Simulation summary

Q: What does PBE+U give for La₃Mn₂O₇ (space group Cmcm)?
A: The net magnetic moment is 0.75 μB per atom.

Q: What does HSE06 give for B₄AlNAs₄ (space group R3m) (lattice fixed to that of B₄AlNP₄)?
A: The computed smallest direct gap is 2.202 eV.